{"compound": "K₇NbAs₄", "space_group": "#31", "method": "r2SCAN+rVV10", "mean Bader basin volume (K) [Å³]": 23.6, "mean Bader basin volume (Nb) [Å³]": 18.0, "mean Bader basin volume (As) [Å³]": 49.2}
{"compound": "Ca₂Co", "space_group": "#139", "method": "DFT (r2SCAN)", "mean Bader basin volume (Ca) [Å³]": 20.0, "mean Bader basin volume (Co) [Å³]": 44.1}
{"compound": "SmCoGa₄", "space_group": "#63", "method": "DFT (r2SCAN)", "mean Bader basin volume (Sm) [Å³]": 18.4, "mean Bader basin volume (Co) [Å³]": 14.3, "mean Bader basin volume (Ga) [Å³]": 17.5}
{"compound": "Mn₂Au₈Zn", "space_group": "#12", "method": "DFT (r2SCAN)", "mean Bader basin volume (Mn) [Å³]": 11.2, "mean Bader basin volume (Au) [Å³]": 18.9, "mean Bader basin volume (Zn) [Å³]": 11.7}
{"compound": "TiTa₂Nb₅", "space_group": "#139", "method": "DFT (r2SCAN)", "mean Bader basin volume (Ti) [Å³]": 12.1, "mean Bader basin volume (Ta) [Å³]": 19.1, "mean Bader basin volume (Nb) [Å³]": 18.7}
{"compound": "Y3Mg", "space_group": "Immm", "method": "DFT (r2SCAN)", "mean Bader basin volume (Y) [Å³]": 27.3, "mean Bader basin volume (Mg) [Å³]": 35.1}
{"compound": "ordered ScPtIn₀.₅Ga₁.₅", "space_group": "#8", "method": "DFT (r2SCAN)", "mean Bader basin volume (Sc) [Å³]": 11.7, "mean Bader basin volume (Pt) [Å³]": 24.9, "mean Bader basin volume (In) [Å³]": 20.8, "mean Bader basin volume (Ga) [Å³]": 16.1}
{"compound": "Zr₄AuGaN₂", "space_group": "#187", "method": "DFT (r2SCAN)", "mean Bader basin volume (Zr) [Å³]": 13.8, "mean Bader basin volume (Au) [Å³]": 26.3, "mean Bader basin volume (Ga) [Å³]": 23.9, "mean Bader basin volume (N) [Å³]": 12.6}